Computed values

With r2SCAN+SOC, we obtain for a neutral Si-on-Ti antisite (Si_Ti) (11-fold site) in Ti5Ge2Si [#69] (32-atom cell) a DOS near E_F (about ±0.4 eV) of 0.903 states/eV per atom. Calculations on Pt3PdCoNiSi6 [#6] with r2SCAN yield a DOS near E_F (about ±0.4 eV) of 0.148 states/eV per atom, a VRH shear modulus G of 79.02 GPa, a VRH Young's modulus of 208.2 GPa, a Hill-averaged Poisson ratio of 0.317, a longitudinal sound speed in the polycrystalline material of 5.403 km/s and a v_t (polycrystal) of 2.795 km/s. Calculations on Pt on the Ni site (Pt_Ni) (site 3 of 3) in CoNi4O8 [#12] (1 in 8) with PBEsol (remark: doubtful: the cell isn't fully relaxed) yield a DOS near E_F (about ±0.4 eV) of 0.567 states/eV per atom, a spin polarization near the Fermi level of -26.61 %, a net spin magnetisation per cell of 1.653 μ_B and a largest single-site spin moment (m_max) of 1.224 μ_B. With PBEsol, we obtain for a neutral P vacancy in LiNi2P2 [I4/mmm] (25-atom cell) a DOS near E_F (about ±0.4 eV) of 0.528 states/eV per atom. With HSE06, we obtain for Te substituting for Cu in Cu3AsS4 [P-43m] (1 in 12) a DOS near E_F (about ±0.4 eV) of 0.129 states/eV per atom. With r2SCAN, we obtain for Fe7Pt3Ni2 [#10] a DOS near E_F (about ±0.4 eV) of 0.654 states/eV per atom, a spin polarization near the Fermi level of -57.42 % and a largest single-site spin moment (m_max) of 3.018 μ_B. Calculations on In substituting for Au in BaAuZn2Ge [I4mm] (1 in 5) with HSE06 yield a DOS near E_F (about ±0.4 eV) of 0.306 states/eV per atom. With r2SCAN+rVV10, we obtain for Mn2Hg5 [#127] a DOS near E_F (about ±0.4 eV) of 0.459 states/eV per atom, a spin polarization near the Fermi level of -30.09 % and a largest single-site spin moment (m_max) of 4.280 μ_B. Experiment gives it an ordered moment of 4.5 μB (tetragonal, for Mn, 4.2 K). Calculations on MgYNiCu [#216] with SOGGA yield a DOS near E_F (about ±0.4 eV) of 0.662 states/eV per atom. With r2SCAN+SOC, we obtain for In on the Sc site (In_Sc) (next to 3 C) in Sc8C3O [#166] (1 in 16) a DOS near E_F (about ±0.4 eV) of 0.625 states/eV per atom. Calculations on a neutral Ni vacancy defect (Vac_Ni) (site 2 of 2) in Ni4Cu3 [#139] (35-atom cell) with PBEsol yield a DOS near E_F (about ±0.4 eV) of 1.155 states/eV per atom, a spin polarization near the Fermi level of -40.25 %, a net spin magnetisation per cell of 7.943 μ_B and a largest single-site spin moment (m_max) of 0.458 μ_B. Calculations on Sn substituting for Hf in HfTe3 [P21/m] (8.33% Sn) with r2SCAN+rVV10 yield a DOS near E_F (about ±0.4 eV) of 0.354 states/eV per atom. Calculations on Ge on the Al site (Ge_Al) (next to 6 Al, 4 Pt and 4 Rh) in RhPtNiAl3 [#99] (1 in 12) with r2SCAN+rVV10 yield a DOS near E_F (about ±0.4 eV) of 0.389 states/eV per atom. Calculations on purple gold (AuAl2) with r2SCAN+rVV10 yield a DOS near E_F (about ±0.4 eV) of 0.287 states/eV per atom. With r2SCAN, we obtain for a neutral Ta vacancy defect (Vac_Ta) in Ti8Ta2C5 [#2] (30-atom cell) a DOS near E_F (about ±0.4 eV) of 0.591 states/eV per atom. Calculations on a neutral Sb vacancy defect (Vac_Sb) in Ba5SbP2 [#69] (32-atom cell) with r2SCAN yield a DOS near E_F (about ±0.4 eV) of 0.560 states/eV per atom.